Ge(110) with a full layer of F, one on each top Ge atom, etch step (*Ge)(*GeF)2GeF + Br2(g) → (*Ge)(*GeF)GeBrF + *GeBrF (Br2 breaking the Ge-Ge chain bond), 1.36 nm² cell; r2SCAN+rVV10; Ge-Br distance at the transition state (a bond that the reaction forms, shorter of two) 2.56 Å; Ge-Br distance at the transition state (a bond that the reaction forms, longer of two) 2.76 Å; Br-Br distance at the transition state (a bond that the reaction breaks) 2.56 Å; Ge-Ge distance at the transition state (a bond that the reaction breaks) 2.67 Å; lower bound on the transition state's imaginary frequency 217 cm-1
bare (110)-oriented rutile GeO2 surface, etch step *Ge + *OH + HBr(g) → *Ge-Br + H2O(g) (HBr turning OH into H2O; once the site has reacted with 1 HBr), 1.07 nm² cell; r2SCAN+rVV10 (remark: sensitive to the slab's thickness); Ge-Br distance at the transition state (a bond that the reaction forms) 2.65 Å; O-H distance at the transition state (a bond that the reaction forms) 1.41 Å; Br-H distance at the transition state (a bond that the reaction breaks) 1.59 Å; O-Ge distance at the transition state (a bond that the reaction breaks, shorter of two) 2.03 Å; O-Ge distance at the transition state (a bond that the reaction breaks, longer of two) 2.03 Å; lower bound on the transition state's imaginary frequency 284 cm-1